| Formula | System | Method | Remark | Segregation energy from the film's middle (negative if favorable) [eV per Nd] |
|---|---|---|---|---|
| a free-standing (101) film of 6 cation layers cut from tetragonal (P42/nmc) HfO2 | indexed on a 3.6 × 3.6 × 5.2 Å cell, bare, doped with 2 Nd for Hf and 1 O vacancy per 45 Å² cell, dopants in the second cation layer | one-shot HSE06 on r2SCAN+rVV10 orbitals and geometries | the same calculation in r2SCAN+rVV10 missed its lab check; the doped film is only metastable; includes the doped film's leaving its phase with the dopants in the middle | 0.152 |